Computed values

* TaW (space group No. 166): PET-OMat-S (machine-learned potential) cell volume per atom 17.1 Å3/atom